CaPdP (space group #194); vdW-DF-C09; density of states N(E) averaged over approximately E_F ± 0.2 eV 0.618 states/eV per atom
Mg2MnCdSeTe3 (space group #6), same cell size and shape as Mg2CdHgSeTe3; r²SCANh; calculated band gap 2.19 eV